DFT results

Calculations on the gas-phase reaction SnCl2(OH)2 → SnCl(OH)2 + Cl with PBE0-D3(BJ) yield a Sn-Cl distance to the leaving ligand in the reactant of 2.306 Å, a total Wiberg-Mayer bond order to the leaving ligand of 0.82, a relaxed force constant of the bond that breaks of 233 N/m, a Bader charge on the leaving ligand in the reactant of -0.56 e and an electronic dissociation energy to unrelaxed fragments of 367 kJ/mol.
With ωB97X-D3(BJ), we obtain for gaseous Sn(SiCl3)Cl3⁻ (doublet, anion of: trichloro(trichlorosilyl)tin) a lowest Hirshfeld spin population on one lone Cl on the central Sn of 0.03 and a highest Hirshfeld spin population on one lone Cl on the central Sn of 0.18.
Calculations on wurtzite AlN with Y on 41.7% of the cation sites (stress-free, one quasi-random Al28Y20N48 cell, uniform polarization reversal through the layered hexagonal structure) with r²SCAN+rVV10 (remark: this method missed its lab check; real films switch at far lower fields) yield an intrinsic coercive field from the path's steepest slope (forward) of 15.7 MV/cm and an intrinsic coercive field from the path's steepest slope (backward) of 18.9 MV/cm.
With rev-vdW-DF2, we obtain for the reaction Co(tmeda)Cl2* → CoCl2* + tmeda* on Co(0001) (tmeda: tetramethylethylenediamine) (remark: this method missed its lab check; a bond is so stretched that an adsorbate may be little more than its pieces; a lower path, on which other bonds change too, may exist; the barrier may be far too high, as the path may not begin at the reactant's lowest pose; it probably has a faster way to split; only an estimate, as no saddle converged) an activation barrier from the adsorbed reactant of 1.74 eV.
Calculations on a Ga atom (bonded to 5 O; 3.33 Å from the defect) at interstitial H (charge -1; as a hydroxyl; nearest metals Zn at 2.5 Å, Zn at 2.6 Å, In at 2.6 Å, In at 2.8 Å and Ga at 2.8 Å) in amorphous InGaZnO_x (In/Ga/Zn molar ratio 2/1/1) with LAK on r²SCAN geometries (remark: such values missed their lab check; a learned potential made the glass; metals trap two of the electrons, and in HSE06 such forms are almost never as stable as charge +1; includes a lasting rearrangement of the glass) yield a quadrupole coupling C_Q of ⁷¹Ga of 14.1 MHz.
Calculations on an O atom (bonded to 1 In and 2 Ga; 2.95 Å from the defect) at interstitial H (charge +1; as a hydroxyl; nearest metals Zn at 2.4 Å, Zn at 2.5 Å, In at 2.6 Å, Zn at 2.7 Å and Zn at 3.0 Å) in amorphous InGaZnO_x (In/Ga/Zn molar ratio 1/3/2) with r2SCAN meta-GGA (remark: such values missed their lab check; a learned potential made the glass) yield a quadrupole coupling C_Q of ¹⁷O of 5.26 MHz and a field-gradient asymmetry η of 0.86.
Calculations on substitutional carbon on the oxygen site adjacent to substitutional fluorine on the oxygen site in ordered Hf$_{0.5}$Zr$_{0.5}$O$_2$ [Pc, No. 7] (polar orthorhombic phase, Hf and Zr in alternate (001) planes, charge +1, on the O site with 2 Zr at 2.04 to 2.16 Å and 1 Hf at 2.13 Å and the O site with 2 Hf at 2.04 to 2.13 Å and 1 Zr at 2.17 Å, atom: C with 1 O at 1.60 Å, 2 Zr at 2.15 to 2.17 Å and 2 Hf at 2.28 to 2.77 Å, part of the defect) with r²SCAN ΔSCF (remark: such values missed their lab check) yield a core-level C 1s binding-energy shift (relative to C on O's site at charge -2) of 2.75 eV, an initial-state part of the C 1s shift (relative to C on O's site at charge -2) of 2.51 eV and a final-state (screening) part of the C 1s shift (relative to C on O's site at charge -2) of 0.24 eV.
With r²SCAN ΔSCF on r²SCAN+rVV10 geometries, we obtain for a C atom (bonded to 2 C and N; one of 2 alike) of intact adsorbed benzotriazole on clean C54 TiSi$_2$(001) surface (coverage 0.64 × 10¹⁴ cm⁻²) (remark: not checked against measurements; the thin slab distorts; the surface is metastable, as it has a lower form) a core-level C 1s binding-energy shift (relative to C bonded to N and 2 C in gaseous benzotriazole, 1.38, 1.40 and 1.41 Å from its heavy neighbours, after adding the adsorbate-free surface's work function) of -1.68 eV, an initial-state part of the C 1s shift (relative to C bonded to N and 2 C in gaseous benzotriazole, 1.38, 1.40 and 1.41 Å from its heavy neighbours, after adding the adsorbate-free surface's work function) of 0.67 eV and a final-state (screening) part of the C 1s shift (relative to C bonded to N and 2 C in gaseous benzotriazole, 1.38, 1.40 and 1.41 Å from its heavy neighbours, after adding the adsorbate-free surface's work function) of -2.35 eV.
With PBEsol ΔSCF on r²SCAN+rVV10 geometries, we obtain for a C atom (bonded to 3 H and C; one of 2 alike) of intact adsorbed 3-hexyne on pristine Mo(110) (coverage 0.89 × 10¹⁴ cm⁻²) (remark: not checked against measurements) a core-level C 1s binding-energy shift (relative to C bonded to 3 H and C in gaseous hexyne, after adding the adsorbate-free surface's work function) of -1.06 eV.
With r²SCAN+rVV10, we obtain for bis(cyclopentadienyl)dihydridomolybdenum adsorbed on a full inhibitor layer of butanethiol (bound by BuSH → C4H9S* + ½ H2; 5.6 per nm²), less one molecule per cell, on clean TiN(100) (supercell area of 1.78 nm²) (remark: the reference layer relaxed to a lower form) a shortest distance from the molecule's H to an inhibitor's H of 2.24 Å, a height of the precursor's Mo above the undisturbed layer's top heavy atom of 3.1 Å and a net Bader charge of the adsorbed molecule of 0.03 e.
With PBE0-D3(BJ)//ωB97X-D3(BJ), we obtain for ion-pair production in the gas phase (e + HfCl$_2$(NH$_2$)$_2$ → HfCl(NH$_2$)$_2$⁺ + Cl⁻ + e) (remark: not checked against measurements) a thermochemical threshold energy at 0 K of 8.22 eV.
Calculations on IrLi [P$\bar{6}$m2, No. 187] with PBEsol + Boltzmann transport with electron-phonon scattering (remark: the same calculation in r2SCAN missed its lab check on Hall coefficients for a constant mean free path; so anisotropic that a polycrystal's value can lie far from the mean; numerically unsure, as it hardly conducts in one direction) yield an ordinary weak-field Hall coefficient at 295 K (negative if electron-like) (field along a) of 0.418 ×10⁻¹⁰ m³/C, an ordinary weak-field Hall coefficient at 295 K (negative if electron-like) (field along c) of 2.07 ×10⁻¹⁰ m³/C and an ordinary weak-field Hall coefficient at 295 K (negative if electron-like) (averaged over directions) of 0.969 ×10⁻¹⁰ m³/C.
With scalar-relativistic CCSD(T), we obtain for the Mg + Te system (two neutral atoms in free space) (lowest electronic state found, relative to the separated-atom limit) (remark: not checked against measurements) an interaction energy (2 Å apart) of 0.472 eV, an interaction energy (2.2 Å apart) of -0.944 eV and an interaction energy (2.4 Å apart) of -1.373 eV.
Calculations on the gas-phase dissociation AlH2(OEt)⁻ → AlH(OEt)⁻ + H with ωB97M-V//ωB97X-D3(BJ) (remark: not checked against measurements) yield a dissociation energy at 0 K of 2.44 eV.
Calculations on an O atom (bonded to 2 Ga and 1 Zn; 2.94 Å from the defect) at an O vacancy (charge 0; the missing O was bonded to 2 In and 1 Ga; nearest metals In at 1.9 Å, In at 1.9 Å, Ga at 3.0 Å, In at 3.1 Å and Ga at 3.5 Å) in non-crystalline InGaZnO$_4$ with r2SCAN meta-GGA (remark: such values missed their lab check; a learned potential made the glass; the sign means little, as η is near 1) yield a quadrupole coupling C_Q of ¹⁷O of 2.96 MHz and a field-gradient asymmetry η of 0.98.
Calculations on substitutional tin on the silicon site adjacent to a missing silicon atom in 4H-SiC (lowest-energy structure on the migration pathway) with HSE06 hybrid DFT (remark: a rival form or path lies close; not checked against measurements) yield a relaxation volume (charge -2, Fermi level at the valence band top) of 13.1 Å³ and a relaxation volume (charge -2, Fermi level at the conduction band bottom) of 12.3 Å³.
Calculations on the Ti + Kr system (two neutral atoms in free space) (energies in the center-of-mass system, classical scattering by the repulsive branch of the lowest state identified) with scalar-relativistic LDA (remark: not checked against measurements) yield a momentum-transfer cross section (at 100 eV) of 4.14 Å², a momentum-transfer cross section (at 300 eV) of 2.47 Å², a momentum-transfer cross section (at 1000 eV) of 1.24 Å² and a momentum-transfer cross section (at 3000 eV) of 0.604 Å².
Calculations on a nitrogen self-interstitial in wurtzite GaN [P6$_3$mc, No. 186] (charge +1, spin 1, about Cs symmetry, nucleus: Ga with 4 N at 1.90 to 1.96 Å, 1.96 Å from the atom with the most spin, mean of 3 alike) with r²SCAN on HSE06 geometries (remark: the isotropic part lacks core polarization; in a test radical the isotropic part was over 25% off the all-electron value) yield an isotropic ⁶⁹Ga hyperfine coupling a of 55.1 MHz and an axial ⁶⁹Ga hyperfine coupling b (A∥ = a + 2b) of 10.7 MHz.
Calculations on an adlayer of OH on Sc/Si-terminated ScSi(010) (axes c < a < b) (1.16 nm² cell) with rev-vdW-DF2 yield a work function (0.9 per nm²) of 3.04 eV, a mean Bader charge per adsorbate (0.9 per nm²) of -0.75 e, a work function (3.4 per nm²) of 3.28 eV and a mean Bader charge per adsorbate (3.4 per nm²) of -0.74 e.
Calculations on the initial uptake of bis(ethylcyclopentadienyl)ruthenium after the inhibitor 1,3-dimethylimidazol-2-ylidene (100 Pa; a full layer wherever it stays) on bare TiN(100) substrate compared with an amorphous Si$_3$N$_4$ substrate exposing 4.3 NH$_2$ and 4.3 NH sites per nm² (P$_{prec}$ = 10 Pa) with transition-state theory on r²SCAN+rVV10 (no better than guessing on published processes) (remark: this method missed its lab check on sticking probabilities; first steps on ideal surfaces, not a film's selectivity; one patch of a glass that a learned potential made; the limits are for a further step that takes 1 s or no time; the slab has a lower form; this approach missed its lab check on selectivity; uptake on Si3N4 is rough; uptake on TiN(100) is rough) yield a lower limit of log10 of the uptake rate on TiN(100) over that on Si3N4 (150 °C) of 16.6 and a upper limit of log10 of the uptake rate on TiN(100) over that on Si3N4 (150 °C) of 21.8.
With ωB97M-V//ωB97X-D3(BJ), we obtain for gaseous InMe2(OCH2CF3) (name: dimethyl(2,2,2-trifluoroethoxo)indium) a O 2p share of the orbital emptied by vertical ionization of 58 %, a C 2p share of the orbital emptied by vertical ionization of 26 %, a H 1s share of the orbital emptied by vertical ionization of 8 % and a root-mean-square radius of the orbital emptied by vertical ionization of 1.9 Å.
With RPBE//rev-vdW-DF2, we obtain for the reaction Ir(EtCp)(chd)* → Ir(EtCp)* + chd* on Ir(211) precovered with 1.6 (EtCp) per nm² (1.82 nm² cell, chd: 1,3-cyclohexadiene) an energy of the transition state relative to the gas-phase reactant of 1.66 eV.
With HSE06 on r²SCAN+rVV10 geometries, we obtain for Pca2₁ Hf$_{0.5}$Zr$_{0.5}$O$_2$ with 12.5% Sn on the cation sites (zero stress, single Hf$_{14}$Zr$_{14}$Sn$_4$O$_{64}$ SQS, homogeneous polarization switching via Pbcm, O ions crossing the cation planes) a computed band gap (at the transition state) of 5.33 eV.
Calculations on the reaction Mo(PhEt)2 → Mo(PhEt)* + PhEt (Mo(PhEt)2 = bis(ethylbenzene)molybdenum) at a full inhibitor layer of acetic acid (bound by AcOH + NH2* → C2H3O2* + NH3; 4.3 per nm²), less one molecule per cell, on amorphous Si$_3$N$_4$ with 4.3×10¹⁴ cm⁻² NH$_2$ and 4.3×10¹⁴ cm⁻² NH (1.16 nm² slab cell, gas phase at 10 Pa) with transition-state theory on rev-vdW-DF2//r²SCAN+rVV10 (remark: not checked against measurements; from a constrained structure, not a true saddle; its edge-sharing tetrahedra may be unusually reactive; one patch of a glass that a learned potential made; the slab has a lower form; the true top may be higher; with estimated vibrations) yield a log10 of the rate constant of the reaction from the adsorbed state in s⁻¹ (250 °C) of -8.1.
Calculations on SnTa3S6 [P63/mcm] (r2SCAN structure) with DFT (PBEsol) yield a ballistic conductance per area (across the (0001) plane) of 0.0604 ×10¹⁵ S/m², a ballistic conductance per area (across the (10-10) plane) of 0.251 ×10¹⁵ S/m², a ballistic conductance per area (across the (11-20) plane) of 0.252 ×10¹⁵ S/m² and a ballistic conductance per area (across the (10-11) plane) of 0.238 ×10¹⁵ S/m².
Calculations on an isolated pair of neutral Na and Mo atoms (lowest electronic state found, classical scattering by the repulsive part of the potential, Na striking Mo at rest, by laboratory energy) with scalar-relativistic r²SCAN (remark: not checked against measurements) yield a nuclear stopping cross section (at 124 eV) of 134 eV Å², a nuclear stopping cross section (at 372 eV) of 223 eV Å², a nuclear stopping cross section (at 1240 eV) of 369 eV Å² and a nuclear stopping cross section (at 3719 eV) of 518 eV Å².
Calculations on off-center H on the Al site in NbAl$_3$ [I4/mmm, No. 139] (2b sublattice of Al, Strukturbericht D0_22) with PBEsol + defect scattering theory (remark: not checked against measurements; only the initial slope, as a whole at.% may add far less; may not be converged with the cell's size) yield a residual resistivity in the dilute limit (averaged over directions) of 71.6 μΩ cm per at.%.
Calculations on the gas-phase dissociative ionization e⁻ + ScEtCl2 → ScEtCl + Cl⁺ + 2 e⁻ with r²SCAN-D4//ωB97X-D3(BJ) (remark: not checked against measurements) yield a thermochemical threshold energy at 0 K of 18.45 eV.
With r2SCAN meta-GGA, we obtain for an interstitial hydrogen atom in diamond (C) (lowest-energy structure on the migration pathway) (remark: this method missed its lab check) a lowest principal value of the elastic dipole (positive if it expands the crystal) (charge -1, Fermi level at the valence band top) of 2.3 eV, a middle principal value of the elastic dipole (positive if it expands the crystal) (charge -1, Fermi level at the valence band top) of 2.3 eV and a highest principal value of the elastic dipole (positive if it expands the crystal) (charge -1, Fermi level at the valence band top) of 41.6 eV.
With CCSD(T)//PBE0-D3(BJ), we obtain for the gas-phase reaction Li(OiPr) → LiH + Me2CO (remark: not checked against measurements) a reaction enthalpy at 298 K of 199.0 kJ/mol.
With ωB97M-V/C-PCM//B3LYP-D4, we obtain for the cleavage of the Si-N bond in Si(NH$_2$)$_2$F-NHSiH$_3$ (a Si3N4 model cluster) by aqueous F⁻ (3 additional explicit water molecules, 1 M etchant, associative mechanism) (remark: this method missed its lab check; ωB97M-V's Si-N barriers are far below those from measured etch rates) a Gibbs energy barrier at 25 °C (largest rise from the reactants or any minimum reached first) of 71.0 kJ/mol and a log10 of the Eyring rate per bond in s⁻¹ (25 °C, 1 mol/L of etchant) of 0.3.
With rev-vdW-DF2, we obtain for the reaction Ni(CO)4* → Ni(CO)3* + CO* on Al/Ni-terminated NiAl(110) precovered with 6.4 CO per nm² (A = 0.94 nm²) (remark: this method missed its lab check on clean surfaces' barriers; it binds differently on the clean surface) an energy of the transition state less that on the clean surface, both relative to the gas of 0.40 eV.